DFT results

scalar-relativistic ωB97M-V predicts that a single gas-phase pair of neutral Ar and Sn atoms (lowest electronic state found, relative to the separate atoms) (remark: not checked against measurements) has an interaction potential at an internuclear distance of 0.25 Å of 9395.9 eV, an interaction potential at an internuclear distance of 0.3 Å of 6274.8 eV, an interaction potential at an internuclear distance of 0.35 Å of 4250.2 eV, an interaction potential at an internuclear distance of 0.4 Å of 2985.4 eV, an interaction potential at an internuclear distance of 0.45 Å of 2169.2 eV and an interaction potential at an internuclear distance of 0.5 Å of 1621.3 eV. ωB97X-D3(BJ) predicts that the gas-phase reaction SiCl3(CH2CH2CH3) + SiH(OSiH3)3 → SiHCl2(CH2CH2CH3) + SiCl(OSiH3)3 (second reactant: a molecular model of a hydride; surface modeled: silica) has a length of the reacting Si–Cl bond in the first reactant of 2.04 Å, a Si–Cl Mayer bond order in the first reactant (reacting bond) of 1.20, a net charge on the Si atom in reactant 1 by Hirshfeld partitioning of 0.36 e, a second reactant's reacting Si–H bond length of 1.47 Å, a Si–H Mayer bond order in the second reactant (reacting bond) of 0.97 and a Hirshfeld partial charge on Si at the reaction site of the second reactant of 0.56 e.